LaAs2P3 (P21/m, no. 11) by r2SCAN+rVV10 -> average volume per atom 22.1 A^3/atom
ScNiSi3 (Cmmm) by r2SCAN meta-GGA -> average volume per atom 15.1 A^3/atom
Cu2ZnGeSe2S2 (Pmn21, no. 31) by r2SCAN meta-GGA -> lowest antisite pair formation energy 0.18 eV
YAsO3 (Pnma, no. 62), Va_O^0 defect by HSE06 hybrid DFT -> vacancy-induced change in total magnetic moment 0.00 Bohr magnetons